| Crystal | Space group | Case | lab value | Method | Remark | Result |
|---|---|---|---|---|---|---|
| monoclinic In4 S1 Te1 | C2/m, monoclinic | (2+2) SL | - | DFT-PBEsol | - | formation energy -0.22 eV per atom |
| orthorhombic Cu2 In1 Li1 Pd2 | Imm2, orthorhombic | (1+1) SL | - | DFT-r2SCAN | - | density of states within about 0.4 eV of the Fermi level 0.291 states/eV per atom |
| monoclinic Mg1 Ni1 Pd1 Si2 Sr1 | P2/c, monoclinic | (2+2) SL | - | DFT-PBEsol | - | volume 18.1 Å³ per atom |
| TaNbCo | P4/nbm | 2 + 2 superlattice | - | DFT-HSE06 | - | theoretical band gap 0.00 eV |
| tetragonal Cd1 K1 O2 Rb1 | I4mm, tetragonal | - | - | vdW-DF-cx | doubtful: it includes the strain energy of another functional's geometry | formation energy -1.27 eV per atom |
| orthorhombic Ag1 Cu1 La4 Pd4 | Pmma, orthorhombic | (2+2) SL | - | DFT-PBEsol | - | density of states within about 0.4 eV of the Fermi level 0.722 states/eV per atom |
| monoclinic Co2 S2 Se1 Te1 | Pm, monoclinic | (1+1) SL | - | MACE-MPA-0 (machine-learned potential) | - | elastic Debye temperature 390.8 K |
| rhombohedral Al1 Ga1 Pt6 | R-3m, rhombohedral | (2+2) SL | - | DFT-r2SCAN | - | density of states within about 0.4 eV of the Fermi level 0.576 states/eV per atom |
| monoclinic Ge1 Ir2 P2 Si1 | Pm, monoclinic | (1+1) SL | - | PET-OMAD-S (machine-learned potential) | - | formation energy -0.60 eV per atom |
| At2 Pb1 | - | freestanding sheet, bilayer, 0° twist, At atop Pb | - | DFT-HSE06 | - | theoretical smallest direct gap 2.558 eV |
| D023 TiAl3 | I4/mmm | - | TiAl3 (DO22, I4/mmm): formation enthalpy -0.3793 eV/atom (298 K) | DFT (LDA) | - | formation energy -0.45 eV per atom |
| monoclinic Co1 Fe3 Pt2 | P2/m, monoclinic | - | - | DFT-PBEsol | - | formation energy -0.11 eV per atom |
| orthorhombic Cl1 I1 O4 Sb2 Sn2 | Amm2, orthorhombic | - | - | MS2 | - | hole mass (harmonic mean over directions) 1.728 m_e |
| monoclinic Cu2SiS3 | Cc, monoclinic | - | - | SevenNet-0 (machine-learned potential) | - | volume 17.7 Å³ per atom |
| Ce2IrPtSi2 | Imm2 | 1 + 1 superlattice | - | HSE12s | - | volume 19.8 Å³ per atom |
| tetragonal La2 N2 Ni2 Si1 Sn1 | P4mm, tetragonal | (1+1) SL | - | SevenNet-0 (machine-learned potential) | - | elastic Debye temperature 297.8 K |